Within r2SCAN, Reuss's bound at 300 K, KTeOF3 in P42/n is found to have a Reuss bulk modulus at 300 K by r2SCAN of 20.6 GPa. DyPt3Ga2 in P63/mmc was studied in r2SCAN, Reuss's bound at 300 K, where its Reuss bulk modulus at 300 K by r2SCAN equals 145.2 GPa. Ba2LaSbO6 in R-3 was studied in r2SCAN, Reuss's bound at 300 K, where its Reuss bulk modulus at 300 K by r2SCAN equals 123 GPa. Within r2SCAN, Reuss's bound at 300 K, SrBrCl in P-62m is found to have a Reuss bulk modulus at 300 K by r2SCAN of 35 GPa.